Calculated properties

| compound | case | functional | remark | defect level (+1/0) above the valence band edge of monolayer WSe₂ [eV] | (+1/0) transition level below the conduction band minimum of monolayer WSe₂ [eV] | (+1/0) charge transition level above the VBM of amorphous Al₂O₃ [eV] | CTL (+1/0) depth below the a-Al₂O₃ CBM [eV] |
|---|---|---|---|---|---|---|---|
| V_O near the interface of amorphous Al₂O₃ deposited on monolayer WSe₂ | 2.5 Å into the amorphous Al2O3 from interface 2, at a site bonded to 3 Al | HSE06+D3(BJ) | one site in one model; one charge is only metastable; this method missed its lab check | -0.08 | 1.82 | 2.17 | 3.26 |